BaMgAsBr (P4/nmm) ((110)-plane biaxial strain: -1%) was studied in MS2, where its calculated energy gap equals 1.42 eV.